We ran hybrid DFT (HSE06) on a defect pair of a Ti substitutional on Hf and a C substitutional on O in HfO₂ (hafnium oxide) (Pca2₁) (ground-state configuration in each charge state) (remark: not checked against measurements) and found that its algebraically smallest eigenvalue of Pij, the elastic dipole tensor, in the +2 charge state with EF at the valence-band edge (positive if the crystal expands) is -6.1 eV, its middle eigenvalue of the elastic dipole tensor, charge state +2, EF at the valence band maximum (positive for lattice expansion) is 0.5 eV and its largest principal value of the elastic dipole tensor in charge state +2 with the Fermi level at the VBM (positive for lattice expansion) is 5.8 eV.
When an interstitial He atom in corundum (alumina) (in the lowest-energy configuration along its migration path) is calculated with DFT (r2SCAN) (remark: not checked against measurements), the P_min (q = 0), lowest principal value of the elastic dipole tensor Pij (P > 0 for expansion) is 4.5 eV, the intermediate eigenvalue of the elastic dipole tensor in charge state 0 (positive for lattice expansion) is 4.5 eV and the P1 in the 0 charge state (elastic dipole principal values ordered P1 ≥ P2 ≥ P3, positive for dilatation of the crystal) is 5.5 eV.
When an interstitial H atom in 4H-silicon carbide (in the lowest-energy configuration along its migration path) is calculated with DFT (r2SCAN) (remark: a rival form or path lies close; not checked against measurements), the algebraically smallest eigenvalue of Pij, the elastic dipole tensor, in the -1 charge state with EF at the valence-band edge (positive if the crystal expands) is 2.0 eV, the middle eigenvalue of the elastic dipole tensor, charge state -1, EF at the valence band maximum (positive for lattice expansion) is 2.0 eV and the largest principal value of the elastic dipole tensor in charge state -1 with the Fermi level at the VBM (positive for lattice expansion) is 6.9 eV.
When a Ti substitutional on In in bixbyite indium oxide (Ia-3) (ground-state configuration in each charge state) is calculated with DFT (r2SCAN) (remark: not checked against measurements), the algebraically smallest eigenvalue of Pij, the elastic dipole tensor, in the +1 charge state with EF at the valence-band edge (positive if the crystal expands) is -8.2 eV, the middle eigenvalue of the elastic dipole tensor, charge state +1, EF at the valence band maximum (positive for lattice expansion) is -7.9 eV and the largest principal value of the elastic dipole tensor in charge state +1 with the Fermi level at the VBM (positive for lattice expansion) is -7.4 eV.
We ran DD-r2SCAN on a defect pair of a P substitutional on Si and an O substitutional on N in beta-silicon nitride (P6₃/m) (ground-state configuration in each charge state) (remark: not checked against measurements) and found that its P_min (q = 0), lowest principal value of the elastic dipole tensor Pij (P > 0 for expansion) is -8.8 eV, its intermediate eigenvalue of the elastic dipole tensor in charge state 0 (positive for lattice expansion) is 0.5 eV and its P1 in the 0 charge state (elastic dipole principal values ordered P1 ≥ P2 ≥ P3, positive for dilatation of the crystal) is 7.4 eV.
We ran DD-r2SCAN on a defect pair of an interstitial Mn atom and a substitutional B impurity in silicon-I (ground-state configuration in each charge state) and found that its P_min (q = 0), lowest principal value of the elastic dipole tensor Pij (P > 0 for expansion) is -8.5 eV, its intermediate eigenvalue of the elastic dipole tensor in charge state 0 (positive for lattice expansion) is -6.3 eV and its P1 in the 0 charge state (elastic dipole principal values ordered P1 ≥ P2 ≥ P3, positive for dilatation of the crystal) is -5.2 eV.
We ran hybrid DFT (HSE06) on As on B's site next to interstitial H in cubic BAs (F-43m) (in its lowest form at each charge) (remark: not checked against measurements) and found that its P_min (q = 0), lowest principal value of the elastic dipole tensor Pij (P > 0 for expansion) is 15.2 eV, its intermediate eigenvalue of the elastic dipole tensor in charge state 0 (positive for lattice expansion) is 19.4 eV and its P1 in the 0 charge state (elastic dipole principal values ordered P1 ≥ P2 ≥ P3, positive for dilatation of the crystal) is 19.4 eV.
When a Pt substitutional on Co in ε-cobalt monosilicide is calculated with DFT (r2SCAN) (remark: a doubtful electronic state; not checked against measurements), the algebraically smallest eigenvalue of Pij, the elastic dipole tensor (positive if the crystal expands) is 10.5 eV, the P2, elastic dipole tensor eigenvalue with P1 ≤ P2 ≤ P3 (positive for expansion) is 10.5 eV and the largest principal value of the elastic dipole tensor (positive for lattice expansion) is 12.6 eV.